Calculated properties

## MgZn4InAlO8 (R3m)
r2SCAN, averaged at 300 K, over all directions results
mean hole effective mass m_h*: 2.02 mₑ

## K2SnSi3O9·H2O (P212121)
r2SCAN, averaged at 300 K, over all directions results
mean hole effective mass m_h*: 9.82 mₑ

## MgZn7O8 (F-43m)
r2SCAN, averaged at 300 K, over all directions results
mean hole effective mass m_h*: 1.71 mₑ

## ZnInOF3 (Amm2)
r2SCAN+rVV10, averaged at 300 K results
mean hole effective mass m_h*: 6.04 mₑ